| crystal | space group | functional | result |
|---|---|---|---|
| MgS5Sr2U | No. 36 | r2SCAN meta-GGA | effective hole mass parallel to a 0.65 mₑ; hole effective mass along [001] 4.0 mₑ; hole effective mass along [010] 45 mₑ |
| AgPS2 | No. 15 | r2SCAN meta-GGA | hole effective mass along [010] 0.91 mₑ; effective mass of holes at an angle of 21° to [101] 1.1 mₑ; effective mass of holes at an angle of 22° to [10−1] 2.1 mₑ |